DFT (LDA) predicts that orthorhombic ordered TiSi0.5Ge0.5O4 (Immm) (remark: doubtful: it includes the strain energy of another functional's geometry) has an energy relative to the composition-weighted average of TiGeO4 and TiSiO4 in their Cmmm forms of 2.370 meV per atom.